With ωB97X-D3(BJ), we obtain for gaseous Ru(CO)3(thf) (name: tricarbonyl(tetrahydrofuran)ruthenium) a Hirshfeld charge on the Ru atom of 0.13 e, a least positive Hirshfeld charge on one carbonyl ligand of -0.13 e, a most positive Hirshfeld charge on one carbonyl ligand of -0.11 e and a Hirshfeld charge on the tetrahydrofuran ligand of 0.23 e.
Calculations on gaseous Ru(C4H6)(CO)3⁺ (doublet, cation of: (butadiene)tricarbonylruthenium) with ωB97X-D3(BJ) yield a Hirshfeld charge on the Ru atom of 0.38 e, a Hirshfeld charge on the butadiene ligand of 0.32 e, a Hirshfeld charge on each carbonyl ligand of 0.10 e, a Hirshfeld spin population on the Ru atom of 0.56, a Hirshfeld spin population on the butadiene ligand of 0.25 and a lowest Hirshfeld spin population on one carbonyl ligand of 0.05.
With ωB97X-D3(BJ), we obtain for gaseous RuI(CO) (name: carbonyliodoruthenium) (remark: a ground state's spin is unsure) a Hirshfeld charge on the Ru atom of 0.43 e, a Hirshfeld charge on the I atom of -0.35 e, a Hirshfeld charge on the carbonyl ligand of -0.08 e, a Hirshfeld spin population on the Ru atom of 2.97, a Hirshfeld spin population on the I atom of 0.04 and a Hirshfeld spin population on the carbonyl ligand of 0.00.
With ωB97X-D3(BJ), we obtain for gaseous RuFCl2⁻ (quintet, anion of: dichlorofluororuthenium) a Hirshfeld charge on the Ru atom of 0.33 e, a Hirshfeld charge on the F atom of -0.43 e, a Hirshfeld charge on each Cl atom of -0.45 e, a Hirshfeld spin population on the Ru atom of 3.35, a Hirshfeld spin population on the F atom of 0.21 and a Hirshfeld spin population on each Cl atom of 0.22.
With ωB97X-D3(BJ), we obtain for gaseous Ru(PF3)3⁻ (doublet, anion of: tris(trifluorophosphine)ruthenium) a Hirshfeld charge on the Ru atom of -0.10 e, a least positive Hirshfeld charge on one trifluorophosphine ligand of -0.33 e, a most positive Hirshfeld charge on one trifluorophosphine ligand of -0.25 e, a Hirshfeld spin population on the Ru atom of 0.68, a lowest Hirshfeld spin population on one trifluorophosphine ligand of 0.10 and a highest Hirshfeld spin population on one trifluorophosphine ligand of 0.13.
Calculations on gaseous Ru(OAc)3⁻ (singlet, anion of: tris(acetato)ruthenium) with ωB97X-D3(BJ) yield a Hirshfeld charge on the Ru atom of 0.37 e and a Hirshfeld charge on each acetato ligand of -0.46 e.
Calculations on gaseous Ru(dmae)⁺ (triplet, cation of: (2-dimethylaminoethoxo)ruthenium) with ωB97X-D3(BJ) yield a Hirshfeld charge on the Ru atom of 0.66 e, a Hirshfeld charge on the 2-dimethylaminoethoxo ligand of 0.34 e, a Hirshfeld spin population on the Ru atom of 1.75 and a Hirshfeld spin population on the 2-dimethylaminoethoxo ligand of 0.25.
Calculations on gaseous Ru(PF3)4 (name: tetrakis(trifluorophosphine)ruthenium) with ωB97X-D3(BJ) yield a Hirshfeld charge on the Ru atom of -0.05 e, a least positive Hirshfeld charge on one trifluorophosphine ligand of -0.05 e and a most positive Hirshfeld charge on one trifluorophosphine ligand of 0.07 e.
With ωB97X-D3(BJ), we obtain for gaseous Ru(C2H4)(CO)4⁺ (doublet, cation of: tetracarbonyl(ethylene)ruthenium) a Hirshfeld charge on the Ru atom of 0.33 e, a Hirshfeld charge on the ethylene ligand of 0.21 e, a least positive Hirshfeld charge on one carbonyl ligand of 0.10 e, a most positive Hirshfeld charge on one carbonyl ligand of 0.13 e, a Hirshfeld spin population on the Ru atom of 0.63 and a Hirshfeld spin population on the ethylene ligand of 0.11.
Calculations on gaseous Ru(CO)4(PF3)⁻ (doublet, anion of: tetracarbonyl(trifluorophosphine)ruthenium) with ωB97X-D3(BJ) yield a Hirshfeld charge on the Ru atom of 0.08 e, a least positive Hirshfeld charge on one carbonyl ligand of -0.33 e, a most positive Hirshfeld charge on one carbonyl ligand of -0.17 e, a Hirshfeld charge on the trifluorophosphine ligand of -0.19 e, a Hirshfeld spin population on the Ru atom of 0.23 and a lowest Hirshfeld spin population on one carbonyl ligand of 0.03.
With ωB97X-D3(BJ), we obtain for gaseous Ru(EtCp)(dmpd)⁻ (doublet, rearranged, anion of: (2,4-dimethylpentadienyl)(ethylcyclopentadienyl)ruthenium (DER)) (remark: the ion is at best metastable) a Hirshfeld charge on the Ru atom of 0.28 e and a Hirshfeld spin population on the Ru atom of 0.68.
With ωB97X-D3(BJ), we obtain for gaseous Ru(allyl)⁺ (triplet, cation of: (allyl)ruthenium) a Hirshfeld charge on the Ru atom of 0.75 e, a Hirshfeld charge on the allyl ligand of 0.25 e, a Hirshfeld spin population on the Ru atom of 1.99 and a Hirshfeld spin population on the allyl ligand of 0.01.
Calculations on gaseous RuCl(NH2)⁺ (quartet, cation of: amidochlororuthenium) with ωB97X-D3(BJ) yield a Hirshfeld charge on the Ru atom of 0.85 e, a Hirshfeld charge on the Cl atom of 0.00 e, a Hirshfeld charge on the amido ligand of 0.14 e, a Hirshfeld spin population on the Ru atom of 2.49, a Hirshfeld spin population on the Cl atom of 0.33 and a Hirshfeld spin population on the amido ligand of 0.18.
With ωB97X-D3(BJ), we obtain for gaseous RuBr(CO)3⁻ (singlet, anion of: bromotricarbonylruthenium) a Hirshfeld charge on the Ru atom of 0.08 e, a Hirshfeld charge on the Br atom of -0.45 e, a least positive Hirshfeld charge on one carbonyl ligand of -0.23 e and a most positive Hirshfeld charge on one carbonyl ligand of -0.20 e.
Calculations on gaseous RuH(CO)2 (name: dicarbonylhydridoruthenium) with ωB97X-D3(BJ) yield a Hirshfeld charge on the Ru atom of 0.22 e, a Hirshfeld charge on the H atom of -0.08 e, a Hirshfeld charge on each carbonyl ligand of -0.07 e, a Hirshfeld spin population on the Ru atom of 0.99, a Hirshfeld spin population on the H atom of -0.01 and a Hirshfeld spin population on each carbonyl ligand of 0.01.
Calculations on gaseous RuHF2⁺ (triplet, cation of: difluorohydridoruthenium) with ωB97X-D3(BJ) yield a Hirshfeld charge on the Ru atom of 1.08 e, a Hirshfeld charge on the H atom of 0.07 e, a Hirshfeld charge on each F atom of -0.08 e, a Hirshfeld spin population on the Ru atom of 1.66, a Hirshfeld spin population on the H atom of 0.00 and a Hirshfeld spin population on each F atom of 0.17.